At the HSE06 level, a Ge substitutional on O (site 3 of 5) in monoclinic yttrium oxide (site fraction 1/27) shows a calculated maximum bandgap in the neighbourhood of the Fermi energy of 2.205 eV, a calculated electronic gap between occupied and empty levels of 1.311 eV, a net μ_spin per cell of 2 μB and a largest atomic spin magnetic moment of 0.754 μB. In the lab, undoped Y2O3 (Ia-3) shows a band gap of 5.8 eV.